{"compound": "Si(001)-2×1, clean, simulated with four surface dimers per cell", "system": "reaction SiHCl3(g) → SiHCl2* + Cl* (dissociative adsorption; the two halves go to the two atoms of one dimer) at whichever two nearby dimer atoms give the lowest path (bare Si and bare Si), 1.18 nm² supercell", "method": "transition-state theory on rev-vdW-DF2//r²SCAN+rVV10", "remark": "r2SCAN+rVV10 missed its lab check on barriers", "log10 of the rate constant of crossing the barrier in s⁻¹ (from the adsorbed state, 800 °C)": 11.1, "log10 of the rate constant of crossing the barrier in s⁻¹ (from the adsorbed state, 1000 °C)": 11.2}
{"compound": "otherwise H-passivated Si(001)-2×1 surface", "system": "reaction PH2* + H* → PH* + H2(g) (elimination from an adsorbed fragment; the group's H leaves with the other site's H) at the two atoms of one dimer (Ge-PH2 and Ge-H), 2.36 nm² supercell", "method": "transition-state theory on r²SCAN+rVV10", "remark": "not checked against measurements; a spin crossing wasn't calculated", "log10 of the rate constant of crossing the barrier in s⁻¹ (400 °C)": -1.4, "log10 of the rate constant of crossing the barrier in s⁻¹ (600 °C)": 2.2, "log10 of the rate constant of crossing the barrier in s⁻¹ (800 °C)": 4.5, "log10 of the rate constant of crossing the barrier in s⁻¹ (1000 °C)": 6.0}
{"compound": "amorphous Si3N4 with 4.3 NH2 and 4.3 NH per nm²", "system": "etch step (*N)3SiF + HF(g) + H2O(g) → (*N)2SiF2 + *NH + H2O(g) (HF breaking the Si-N back bond, with H2O as the proton's relay), Si site with initial d(Si–F) = 1.59 Å and d(Si–N) = 1.73, 1.76, 1.78 Å, 1.16 nm² supercell", "method": "transition-state theory on r²SCAN+rVV10", "remark": "this method missed its lab check on barriers; its edge-sharing tetrahedra may be unusually reactive; one patch of a glass that a learned potential made; one site of one small amorphous model; the surface is metastable, as it has a lower form", "log10 of the rate constant of crossing the barrier in s⁻¹ (from the adsorbed state, 25 °C)": -8.0, "log10 of the rate constant of crossing the barrier in s⁻¹ (from the adsorbed state, 250 °C)": 1.1, "log10 of the rate constant of crossing the barrier in s⁻¹ (from the adsorbed state, 600 °C)": 5.9}
{"compound": "hydroxyl-terminated α-Al2O3(0001), 15.3 bridging OH per nm²", "system": "reaction O-H* + O-Mg(C5H5)* → (O)2Mg* + CpH (later ligand exchange; following O-H* + MgCp2 → O-Mg(C5H5)* + CpH; the grafted Mg is bonded to one O and two OH of the surface), 1.37 nm² supercell", "method": "transition-state theory on ωB97M-V//r²SCAN+rVV10", "remark": "r2SCAN+rVV10 missed its lab check on barriers; the products lie above the transition state", "log10 of the rate constant of crossing the barrier in s⁻¹ (100 °C)": 0.1, "log10 of the rate constant of crossing the barrier in s⁻¹ (200 °C)": 2.7, "log10 of the rate constant of crossing the barrier in s⁻¹ (300 °C)": 4.4, "log10 of the rate constant of crossing the barrier in s⁻¹ (400 °C)": 5.6}